Crystal  System  Theory  Mean nearest-neighbour Bi–host distance in the ninth atomic layer [Å]  Mean nearest-neighbour Bi–host distance in the top atomic layer at a site bared of its H [Å]
H-covered Si(001)-2×1, strained by −1.5% in its plane  neutral Bi atom on Si's site, 2.29 nm² cell  r2SCAN+rVV10  2.61  2.70